Relaxed structures from a DFT study of Pd on Ga's site in GaAl3P4 (P-43m)

They can include metastable forms and reference structures, such as a clean host or a free molecule. Learned potentials proposed many of the starting structures, and made any amorphous part.

A periodic cell (Al18Ga5P24Pd, charge +2, net moment 1 μB), relaxed in DD-RSH-CAM:
48
Lattice="-5.4726 -5.4726 5.4726 -5.4726 5.4726 5.4726 -5.4726 0 -10.9453" pbc="T T T"
P -6.854 1.383 -6.821
Al -8.197 -2.734 -5.542
Ga -5.476 -0.009 -5.448
Al -8.192 2.751 -5.425
P -9.607 -4.156 -4.173
P -6.88 -1.396 -4.111
P -9.576 1.378 -4.112
Al -11 -2.754 -2.755
Al -10.895 2.782 -2.769
Al -2.762 -0.062 -2.726
Al -8.218 -0.005 -2.745
Al -5.473 2.719 -2.72
P -6.881 -4.105 -1.406
P -9.569 -1.415 -1.411
P -4.157 -1.375 -1.37
P -14.978 -1.303 -1.389
P -12.287 1.407 -1.417
P -6.858 1.358 -1.367
P -9.578 4.112 -1.359
Al -8.217 -2.755 -0.001
Ga -10.923 -0.003 -0.036
Ga -5.511 -0.006 0.029
Al -8.218 2.723 -0.002
P -9.559 -4.105 1.398
P -12.276 -1.371 1.364
P -6.864 -1.415 1.409
P -1.46 -1.297 1.393
P -9.577 1.36 1.366
P -4.154 1.405 1.413
P -6.86 4.115 1.357
Al -13.675 -0.067 2.721
Al -8.219 -0.005 2.741
Al -10.967 2.719 2.715
Al -5.442 -2.759 2.754
Al -2.804 0.072 2.789
Al -5.542 2.782 2.763
P -9.564 -1.391 4.105
P -4.122 -1.369 4.105
P -6.862 1.379 4.108
P -6.844 -4.154 4.182
Ga -10.961 -0.006 5.444
Al -8.239 2.754 5.424
Al -8.247 -2.728 5.538
Ga -5.483 0.017 5.47
Pd -5.483 5.39 5.471
P -6.845 -1.365 6.836
P -9.582 1.384 6.825
Al -8.161 0.069 8.154

A periodic cell (Al18Ga5P24Pd, charge +1), relaxed in DD-RSH-CAM:
48
Lattice="-5.4726 -5.4726 5.4726 -5.4726 5.4726 5.4726 -5.4726 0 -10.9453" pbc="T T T"
P -6.843 1.37 -6.842
Al -8.191 -2.747 -5.535
Ga -5.466 -0.008 -5.465
Al -8.166 2.761 -5.465
P -9.585 -4.213 -4.252
P -6.878 -1.379 -4.122
P -9.576 1.412 -4.125
P -4.085 1.365 -4.072
Al -10.966 -2.814 -2.815
Al -5.507 -2.75 -2.761
Al -8.23 0.009 -2.755
Al -13.582 0.057 -2.816
Al -10.933 2.835 -2.81
Al -2.764 -0.049 -2.699
Al -5.463 2.726 -2.717
P -6.883 -4.107 -1.4
P -9.579 -1.429 -1.435
P -4.174 -1.379 -1.37
P -14.882 -1.247 -1.397
P -12.264 1.423 -1.434
P -6.856 1.357 -1.365
P -9.568 4.112 -1.379
Ga -10.921 -0.003 -0.052
Al -8.221 -2.746 0
Ga -5.512 -0.007 0.047
Al -8.216 2.73 -0.003
P -12.265 -1.374 1.36
P -6.859 -1.428 1.432
P -1.551 -1.246 1.405
P -9.577 1.362 1.363
P -4.183 1.426 1.434
P -6.867 4.114 1.377
Al -13.673 -0.05 2.696
Al -5.47 -2.81 2.807
Al -8.211 0.008 2.753
Al -2.854 0.064 2.813
Al -5.504 2.842 2.813
P -9.562 -1.38 4.12
P -4.144 -1.383 4.128
P -6.865 1.414 4.121
P -6.864 -4.199 4.247
Al -8.251 -2.743 5.538
Ga -10.969 -0.005 5.462
Ga -5.482 0.029 5.468
Al -8.268 2.768 5.463
Pd -5.493 5.267 5.465
P -6.816 -1.38 6.812
P -9.589 1.371 6.842

A periodic cell (Al18Ga5P24Pd, net moment 3 μB), relaxed in DD-RSH-CAM:
48
Lattice="-5.4726 -5.4726 5.4726 -5.4726 5.4726 5.4726 -5.4726 0 -10.9453" pbc="T T T"
P -6.847 1.377 -6.844
Al -8.211 -2.736 -5.488
Ga -5.468 0.004 -5.478
Al -8.215 2.744 -5.469
P -9.572 -4.092 -4.101
P -6.845 -1.373 -4.112
P -9.569 1.37 -4.102
Al -10.957 -2.736 -2.745
Al -5.477 -2.736 -2.741
Al -8.208 -0.004 -2.742
Al -2.727 -0.001 -2.734
Al -10.933 2.742 -2.744
P -6.852 -4.101 -1.379
P -9.575 -1.375 -1.379
P -4.099 -1.374 -1.38
P -12.31 1.377 -1.377
P -6.844 1.373 -1.381
P -9.568 4.101 -1.373
Al -8.206 -2.733 -0.003
Ga -10.942 0 -0.001
Ga -5.471 0.001 -0.008
Pd -0.002 0.002 0.001
Al -8.206 2.735 -0.003
P -9.564 -4.1 1.37
P -12.314 -1.373 1.373
P -6.838 -1.373 1.372
P -9.57 1.374 1.374
P -4.104 1.377 1.373
P -6.846 4.103 1.367
Al -10.938 -2.735 2.733
Al -5.458 -2.736 2.737
Al -13.687 -0.003 2.726
Al -8.207 -0.003 2.735
Al -2.73 0.01 2.728
Al -5.482 2.743 2.738
P -6.842 -4.092 4.095
P -9.568 -1.374 4.104
P -4.094 -1.363 4.093
P -6.846 1.371 4.096
Al -8.202 -2.737 5.481
Ga -10.946 0.003 5.468
Ga -5.471 0 5.469
Al -8.202 2.741 5.463
P -6.85 -1.361 6.846
P -9.569 1.374 6.839
P -6.848 4.095 6.847
Al -8.212 0.01 8.213
P -9.573 -1.372 9.569

A periodic cell (Al18Ga5P24Pd, charge -1, net moment 2 μB), relaxed in DD-RSH-CAM:
48
Lattice="-5.4726 -5.4726 5.4726 -5.4726 5.4726 5.4726 -5.4726 0 -10.9453" pbc="T T T"
P -6.833 1.369 -6.849
Al -8.22 -2.758 -5.477
Ga -5.458 0 -5.491
Al -8.199 2.764 -5.512
P -9.595 -4.138 -4.163
P -6.849 -1.365 -4.121
P -9.572 1.409 -4.116
Al -10.932 -2.773 -2.784
Al -13.633 0.006 -2.775
Al -8.223 0.012 -2.758
Al -10.972 2.782 -2.767
Al -5.484 -2.729 -2.743
Al -2.718 0.022 -2.704
P -6.855 -4.101 -1.38
P -9.578 -1.381 -1.392
P -4.106 -1.374 -1.38
P -14.943 -1.341 -1.442
P -12.295 1.383 -1.384
P -6.846 1.372 -1.384
P -9.556 4.1 -1.389
Al -8.207 -2.726 -0.002
Ga -10.942 0 -0.009
Ga -5.471 -0.001 0.001
Al -8.207 2.739 -0.002
P -9.563 -4.101 1.374
P -12.308 -1.373 1.373
P -6.835 -1.379 1.387
P -1.467 -1.335 1.433
P -9.569 1.373 1.377
P -4.121 1.381 1.378
P -6.858 4.103 1.383
Al -10.932 -2.728 2.736
Al -13.698 0.02 2.697
Al -5.483 -2.774 2.778
Al -8.193 0.012 2.751
Al -2.781 0.006 2.769
Al -5.443 2.782 2.76
P -9.568 -1.363 4.114
P -4.121 -1.374 4.12
P -6.843 1.409 4.11
P -6.825 -4.135 4.159
Al -8.198 -2.756 5.472
Ga -10.957 0.002 5.483
Ga -5.471 0.011 5.469
Al -8.215 2.765 5.507
Pd -5.47 5.328 5.465
P -6.82 -1.374 6.817
P -9.581 1.37 6.844

A periodic cell (Al18Ga5P24Pd, charge -2, net moment 1 μB), relaxed in DD-RSH-CAM:
48
Lattice="-5.4726 -5.4726 5.4726 -5.4726 5.4726 5.4726 -5.4726 0 -10.9453" pbc="T T T"
P -6.878 -1.317 -9.535
P -6.869 1.378 -6.857
Ga -5.493 0.005 -5.513
Al -8.236 2.789 -5.526
Al -8.243 -2.793 -5.436
P -9.541 -4.156 -4.062
P -6.852 -1.366 -4.119
P -9.582 1.409 -4.113
Al -10.91 -2.788 -2.769
Al -13.647 -0.034 -2.757
Al -8.23 0.012 -2.76
Al -2.748 0.032 -2.762
Al -10.994 2.782 -2.759
Al -5.486 -2.724 -2.731
P -9.587 -1.362 -1.376
P -4.093 -1.373 -1.388
P -12.309 1.37 -1.373
P -6.846 1.376 -1.393
P -9.564 4.093 -1.377
P -6.819 -4.099 -1.335
Al -8.208 -2.715 -0.002
Ga -10.954 0.006 0.007
Ga -5.46 0.006 -0.014
Al -8.208 2.736 -0.003
P -9.597 -4.099 1.331
P -12.322 -1.372 1.381
P -6.826 -1.363 1.37
P -9.569 1.376 1.389
P -4.105 1.371 1.367
P -6.852 4.093 1.371
Al -10.932 -2.724 2.725
Al -2.768 -0.035 2.749
Al -5.503 -2.79 2.762
Al -13.666 0.033 2.755
Al -8.185 0.012 2.754
Al -5.421 2.782 2.752
P -6.872 -4.158 4.057
P -9.562 -1.368 4.112
P -4.123 -1.402 4.123
P -6.834 1.41 4.107
Al -8.17 -2.794 5.429
Ga -10.923 0.003 5.504
Ga -5.471 -0.006 5.469
Al -8.181 2.789 5.519
Pd -5.471 5.457 5.47
P -6.818 -1.401 6.816
P -9.547 1.376 6.848
P -9.537 -1.317 9.527

A periodic cell (Al18Ga5P24Pd, charge -3), relaxed in DD-RSH-CAM:
48
Lattice="-5.4726 -5.4726 5.4726 -5.4726 5.4726 5.4726 -5.4726 0 -10.9453" pbc="T T T"
P -6.835 1.369 -6.88
Al -8.23 2.763 -5.555
Ga -5.46 0.02 -5.518
Al -8.248 -2.755 -5.434
P -9.584 -4.086 -4.111
P -6.823 -1.345 -4.123
P -9.57 1.401 -4.114
P -12.287 4.107 -4.117
Al -10.903 -2.748 -2.781
Al -8.217 0.015 -2.762
Al -11.009 2.754 -2.763
Al -5.471 -2.708 -2.728
Al -13.707 -0.054 -2.699
Al -2.676 0.074 -2.712
P -6.838 -4.096 -1.362
P -4.055 -1.368 -1.392
P -9.582 -1.34 -1.363
P -12.327 1.367 -1.352
P -6.837 1.391 -1.399
P -9.561 4.098 -1.403
Al -8.198 -2.702 -0.006
Ga -10.964 0.013 0.015
Ga -5.436 0.011 -0.037
Al -8.203 2.758 -0.01
P -9.563 -4.095 1.346
P -6.817 -1.335 1.348
P -4.077 1.366 1.333
P -12.34 -1.367 1.372
P -9.566 1.39 1.383
P -6.842 4.094 1.382
Al -10.931 -2.709 2.71
Al -2.693 -0.053 2.679
Al -8.186 0.015 2.747
Al -13.721 0.073 2.691
Al -5.391 2.754 2.745
Al -5.497 -2.75 2.761
P -6.816 -4.084 4.093
P -4.088 -1.359 4.089
P -9.581 -1.347 4.108
P -6.83 1.4 4.097
P -4.109 4.104 4.098
Al -8.153 -2.755 5.416
Ga -10.943 0.02 5.502
Ga -5.461 -0.011 5.462
Al -8.168 2.764 5.537
P -6.837 -1.356 6.833
P -9.563 1.37 6.86
Pd -10.935 0 10.935

A periodic cell (Al18Ga5P24Pd, charge +3), relaxed in DD-RSH-CAM:
48
Lattice="-5.4726 -5.4726 5.4726 -5.4726 5.4726 5.4726 -5.4726 0 -10.9453" pbc="T T T"
P -6.864 1.394 -6.813
Al -8.189 -2.713 -5.546
Ga -5.485 -0.005 -5.436
Al -8.213 2.743 -5.39
P -9.602 -4.129 -4.126
P -6.875 -1.401 -4.098
P -9.574 1.348 -4.1
Al -2.77 -0.074 -2.754
Al -11.022 -2.717 -2.72
Al -8.206 -0.015 -2.733
Al -10.86 2.742 -2.737
Al -5.481 2.712 -2.722
P -6.872 -4.101 -1.401
P -9.561 -1.41 -1.397
P -4.151 -1.368 -1.37
P -12.303 1.398 -1.402
P -6.859 1.361 -1.366
P -9.586 4.118 -1.345
Al -8.215 -2.762 -0.002
Ga -10.923 -0.008 -0.027
Ga -5.513 -0.005 0.019
Pd -0.021 0.009 0.015
Al -8.219 2.721 -0.004
P -6.853 4.12 1.339
P -9.564 -4.099 1.394
P -12.282 -1.367 1.365
P -6.869 -1.407 1.394
P -1.379 -1.351 1.356
P -9.576 1.364 1.362
P -4.14 1.398 1.406
Al -5.416 -2.719 2.712
Al -13.664 -0.077 2.748
Al -8.23 -0.016 2.726
Al -10.958 2.713 2.717
Al -5.58 2.748 2.735
Al -2.76 0.077 2.759
P -6.832 -4.131 4.125
P -9.558 -1.406 4.089
P -4.098 -1.358 4.084
P -6.862 1.346 4.097
Ga -10.947 -0.012 5.426
Al -8.227 2.736 5.385
Al -8.244 -2.719 5.544
Ga -5.482 0.008 5.473
P -9.577 1.387 6.813
P -6.872 -1.353 6.859
Al -8.205 0.08 8.186
P -9.612 -1.326 9.607

A periodic cell (Al18Ga5P24Pd, charge -1), relaxed in DD-RSH-CAM:
48
Lattice="-5.4726 -5.4726 5.4726 -5.4726 5.4726 5.4726 -5.4726 0 -10.9453" pbc="T T T"
P -6.908 -1.205 -9.508
P -6.902 1.402 -6.836
Ga -5.526 0.001 -5.504
Al -8.243 2.844 -5.504
Al -8.253 -2.84 -5.448
P -4.143 1.375 -4.153
P -6.885 -1.395 -4.128
P -9.585 1.431 -4.124
P -9.523 -4.261 -4.038
Al -10.92 -2.83 -2.776
Al -13.581 0.007 -2.812
Al -8.234 0.014 -2.771
Al -2.799 -0.011 -2.814
Al -10.97 2.834 -2.776
Al -5.491 -2.731 -2.741
P -9.582 -1.389 -1.406
P -4.122 -1.364 -1.39
P -12.278 1.399 -1.401
P -6.85 1.366 -1.392
P -9.569 4.1 -1.354
Al -8.208 -2.721 -0.001
Ga -10.932 0.004 -0.016
Ga -5.482 0.003 0.01
Al -8.207 2.725 -0.003
P -6.846 4.102 1.347
P -12.293 -1.364 1.383
P -6.831 -1.391 1.402
P -9.564 1.368 1.387
P -4.136 1.398 1.394
Al -10.925 -2.731 2.735
Al -5.493 -2.834 2.769
Al -13.616 -0.012 2.808
Al -8.18 0.015 2.763
Al -2.834 0.007 2.805
Al -5.446 2.833 2.768
P -6.893 -4.263 4.036
P -9.529 -1.394 4.12
P -4.143 -1.432 4.141
P -12.274 1.377 4.148
P -6.83 1.431 4.118
Al -8.162 -2.839 5.441
Ga -10.891 0.001 5.494
Ga -5.471 0.005 5.469
Al -8.172 2.844 5.498
Pd -5.47 5.446 5.47
P -6.8 -1.43 6.797
P -9.514 1.399 6.828
P -9.506 -1.208 9.498

A periodic cell (Al18Ga5P24Pd, charge +1, net moment 2 μB), relaxed in DD-RSH-CAM:
48
Lattice="-5.4726 -5.4726 5.4726 -5.4726 5.4726 5.4726 -5.4726 0 -10.9453" pbc="T T T"
P -6.874 1.398 -6.825
Al -8.214 -2.77 -5.503
Ga -5.497 -0.002 -5.47
Al -8.219 2.787 -5.445
P -9.555 -4.176 -4.074
P -6.873 -1.398 -4.114
P -9.573 1.388 -4.111
Al -13.629 0.045 -2.783
Al -8.213 0 -2.751
Al -2.776 -0.044 -2.781
Al -10.905 2.785 -2.756
Al -10.969 -2.763 -2.744
Al -5.46 2.728 -2.733
P -6.835 -4.101 -1.366
P -9.568 -1.396 -1.4
P -4.129 -1.368 -1.381
P -12.286 1.398 -1.404
P -6.847 1.364 -1.381
P -9.569 4.109 -1.35
Al -8.207 -2.741 -0.003
Ga -10.922 0 -0.02
Ga -5.492 -0.002 0.011
Al -8.206 2.722 -0.003
P -6.843 4.111 1.343
P -9.58 -4.102 1.358
P -12.285 -1.366 1.373
P -6.844 -1.398 1.396
P -1.399 -1.282 1.395
P -9.567 1.366 1.374
P -4.131 1.396 1.395
Al -5.448 -2.77 2.74
Al -8.201 -0.001 2.742
Al -10.956 2.727 2.725
Al -5.508 2.783 2.746
Al -13.638 -0.043 2.773
Al -2.786 0.048 2.777
P -6.87 -4.18 4.078
P -9.543 -1.396 4.105
P -4.111 -1.389 4.108
P -6.84 1.387 4.103
Al -8.193 2.786 5.436
Pd -5.472 -5.468 5.473
Al -8.203 -2.767 5.496
Ga -10.915 -0.001 5.461
Ga -5.47 0.009 5.469
P -6.831 -1.385 6.83
P -9.539 1.397 6.822
P -9.547 -1.285 9.545

A periodic cell (Al18Ga5P24Pd, net moment 1 μB), relaxed in DD-RSH-CAM with forces of up to 0.11 eV/Å left:
48
Lattice="-5.4726 -5.4726 5.4726 -5.4726 5.4726 5.4726 -5.4726 0 -10.9453" pbc="T T T"
P -9.614 -1.397 -6.802
P -6.864 1.407 -6.822
Al -8.234 -2.796 -5.484
Ga -10.939 0.034 -5.475
Ga -5.486 0.009 -5.474
Al -8.209 2.826 -5.484
Pd -10.934 5.224 -5.476
P -9.602 -4.229 -4.15
P -12.262 -1.397 -4.148
P -6.874 -1.388 -4.126
P -9.574 1.437 -4.117
Al -10.937 -2.799 -2.78
Al -8.22 0.019 -2.766
Al -13.559 0.054 -2.845
Al -10.948 2.835 -2.769
Al -5.485 -2.73 -2.747
Al -2.738 -0.005 -2.741
P -14.906 -1.229 -1.487
P -6.839 -4.099 -1.375
P -9.569 -1.392 -1.412
P -4.119 -1.358 -1.385
P -12.27 1.411 -1.406
P -6.843 1.369 -1.381
P -9.563 4.116 -1.358
Al -8.2 -2.727 -0.002
Ga -10.921 0.007 -0.023
Ga -5.481 0.002 0.018
Al -8.199 2.737 -0.003
P -9.565 -4.095 1.37
P -12.281 -1.357 1.381
P -6.833 -1.395 1.411
P -9.559 1.375 1.377
P -4.135 1.408 1.399
P -6.845 4.12 1.357
P -1.496 -1.22 1.477
Al -10.921 -2.73 2.745
Al -13.666 -0.012 2.739
Al -5.466 -2.803 2.778
Al -8.18 0.023 2.759
Al -2.844 0.057 2.84
Al -5.456 2.833 2.759
P -9.527 -1.384 4.117
P -6.828 1.44 4.114
P -6.803 -4.23 4.156
Al -8.174 -2.793 5.48
Ga -10.918 0.006 5.468
Al -8.194 2.825 5.483
P -9.541 1.403 6.819

A periodic cell (Al18Ga5P24Pd, charge -1, net moment 2 μB), relaxed in HSE06:
48
Lattice="-5.4726 -5.4726 5.4726 -5.4726 5.4726 5.4726 -5.4726 0 -10.9453" pbc="T T T"
Pd -5.475 -0.008 -10.805
P -6.835 1.373 -6.876
Al -8.161 -2.689 -5.485
Ga -5.447 0.032 -5.498
Al -8.223 2.744 -5.512
P -9.485 -4.034 -4.145
P -6.8 -1.323 -4.115
P -9.578 1.381 -4.114
Al -10.916 -2.749 -2.782
Al -8.209 0.013 -2.751
Al -10.986 2.755 -2.78
Al -5.476 -2.732 -2.745
Al -13.694 -0.013 -2.71
Al -2.726 -0.001 -2.708
Al -5.467 2.729 -2.744
P -9.569 -1.367 -1.377
P -4.118 -1.38 -1.365
P -12.301 1.369 -1.372
P -6.848 1.377 -1.369
P -9.58 4.114 -1.408
Al -8.194 -2.725 -0.002
Ga -10.957 -0.013 -0.006
Ga -5.471 0.006 0.009
Al -8.233 2.744 -0.015
P -9.549 -4.098 1.367
P -12.32 -1.388 1.364
P -6.827 -1.378 1.385
P -9.585 1.36 1.359
P -4.114 1.385 1.382
P -6.873 4.081 1.372
Al -13.685 0.028 2.696
Al -8.211 -0.009 2.731
Al -2.742 -0.023 2.712
Al -5.475 -2.771 2.776
Al -5.476 2.758 2.77
P -6.817 -4.154 4.137
P -9.573 -1.384 4.103
P -4.106 -1.362 4.104
P -12.316 1.365 4.099
P -6.858 1.361 4.105
Al -8.188 -2.762 5.47
Ga -10.97 -0.03 5.476
Ga -5.48 -0.01 5.475
Al -8.264 2.686 5.487
P -6.853 -1.366 6.85
P -6.951 4.034 6.822
P -9.614 1.322 6.855
P -9.605 -1.327 9.604

A periodic cell (Al18Ga5P24Pd, charge +1, net moment 4 μB), relaxed in DD-RSH-CAM:
48
Lattice="-5.4726 -5.4726 5.4726 -5.4726 5.4726 5.4726 -5.4726 0 -10.9453" pbc="T T T"
P -6.844 -1.362 -9.57
P -9.565 -1.358 -6.848
P -6.85 1.39 -6.849
Al -8.213 -2.734 -5.484
Ga -5.474 -0.001 -5.48
Al -8.218 2.741 -5.472
P -9.572 -4.084 -4.101
P -6.842 -1.368 -4.103
P -9.57 1.374 -4.104
Al -10.957 -2.733 -2.749
Al -13.678 0.002 -2.724
Al -8.214 -0.008 -2.744
Al -2.731 0.012 -2.733
Al -10.931 2.733 -2.746
Al -5.472 2.734 -2.74
P -6.845 -4.097 -1.374
P -9.571 -1.376 -1.378
P -4.093 -1.367 -1.379
P -12.31 1.389 -1.372
P -6.852 1.376 -1.378
P -9.568 4.116 -1.381
Al -8.21 -2.742 -0.001
Ga -10.94 -0.01 0.003
Ga -5.475 -0.008 -0.008
Al -8.207 2.737 -0.001
P -9.575 -4.097 1.37
P -12.323 -1.366 1.372
P -6.847 -1.374 1.37
P -9.565 1.377 1.374
P -4.105 1.389 1.367
P -6.848 4.117 1.374
Al -5.459 -2.734 2.743
Al -13.684 0.012 2.724
Al -8.207 -0.009 2.739
Al -2.738 0.006 2.729
Al -10.95 2.733 2.734
Al -5.483 2.734 2.742
P -6.843 -4.086 4.094
P -9.574 -1.371 4.1
P -6.849 1.375 4.1
Pd -5.48 -5.464 5.478
Al -8.201 -2.736 5.476
Ga -10.942 -0.003 5.474
Ga -5.472 -0.005 5.468
Al -8.205 2.733 5.466
P -6.852 -1.356 6.843
P -9.57 1.385 6.848
P -9.584 -1.356 9.574

A periodic cell (Al18Ga5P24Pd, charge +1, net moment 2 μB), relaxed in DD-RSH-CAM with forces of up to 0.10 eV/Å left:
48
Lattice="-5.4726 -5.4726 5.4726 -5.4726 5.4726 5.4726 -5.4726 0 -10.9453" pbc="T T T"
P -9.568 -1.368 -6.841
P -6.847 1.391 -6.847
Al -8.186 -2.71 -5.494
Ga -5.471 0.011 -5.468
Al -8.208 2.768 -5.464
Pd -10.905 5.453 -5.437
P -9.559 -4.061 -4.088
P -12.31 -1.369 -4.102
P -6.85 -1.358 -4.105
P -9.574 1.394 -4.119
Al -10.919 2.784 -2.773
Al -10.955 -2.71 -2.721
Al -2.754 -0.055 -2.739
Al -8.216 0.014 -2.743
Al -5.469 2.732 -2.73
P -6.847 -4.099 -1.373
P -9.556 -1.368 -1.366
P -4.139 -1.388 -1.392
P -12.312 1.409 -1.401
P -6.845 1.363 -1.37
P -9.576 4.121 -1.382
Al -8.203 -2.742 0.008
Ga -10.931 0.023 -0.015
Ga -5.48 -0.016 0.009
Al -8.223 2.73 -0.021
P -1.437 -1.311 1.331
P -6.867 4.098 1.349
P -9.555 -4.1 1.389
P -12.298 -1.361 1.366
P -6.839 -1.409 1.409
P -9.562 1.372 1.378
P -4.133 1.384 1.391
Al -13.664 -0.013 2.735
Al -8.207 -0.01 2.741
Al -10.966 2.725 2.714
Al -5.521 2.754 2.725
Al -5.423 -2.77 2.763
Al -2.768 0.048 2.753
P -9.55 -1.396 4.11
P -6.855 1.378 4.099
P -6.826 -4.194 4.164
Al -8.233 2.748 5.426
Al -8.212 -2.751 5.524
Ga -10.947 -0.012 5.462
Ga -5.476 0.012 5.467
P -9.561 1.375 6.829
Al -8.182 0.037 8.177
P -9.571 -1.345 9.518

A periodic cell (Al18Ga5P24Pd, charge -1, net moment 2 μB), relaxed in DD-RSH-CAM:
48
Lattice="-5.4726 -5.4726 5.4726 -5.4726 5.4726 5.4726 -5.4726 0 -10.9453" pbc="T T T"
Pd -5.469 -0.003 -10.794
P -6.831 1.379 -6.881
Al -8.153 -2.683 -5.487
Ga -5.441 0.035 -5.498
Al -8.22 2.748 -5.516
P -9.472 -4.021 -4.14
P -6.796 -1.322 -4.111
P -9.568 1.386 -4.112
Al -10.909 -2.742 -2.783
Al -8.203 0.015 -2.75
Al -10.98 2.755 -2.78
Al -5.47 -2.728 -2.744
Al -13.693 -0.013 -2.706
Al -2.719 0.004 -2.707
P -6.84 -4.102 -1.376
P -9.56 -1.367 -1.378
P -4.108 -1.38 -1.368
P -12.298 1.375 -1.375
P -6.845 1.383 -1.372
P -9.572 4.114 -1.413
Al -8.186 -2.722 0
Ga -10.951 -0.011 -0.005
Ga -5.465 0.008 0.01
Al -8.229 2.746 -0.016
P -9.54 -4.092 1.37
P -12.318 -1.39 1.366
P -6.824 -1.378 1.39
P -9.577 1.368 1.362
P -4.104 1.391 1.385
P -6.872 4.079 1.376
Al -10.934 -2.74 2.727
Al -13.679 0.031 2.694
Al -8.206 -0.006 2.73
Al -2.734 -0.021 2.71
Al -5.47 -2.77 2.776
Al -5.471 2.759 2.77
P -6.809 -4.151 4.137
P -9.563 -1.385 4.102
P -4.098 -1.361 4.098
P -6.857 1.364 4.1
Al -8.18 -2.761 5.468
Ga -10.966 -0.028 5.477
Ga -5.476 -0.008 5.475
Al -8.261 2.683 5.484
P -6.949 4.027 6.821
P -6.853 -1.365 6.853
P -9.606 1.325 6.858
P -9.607 -1.327 9.606
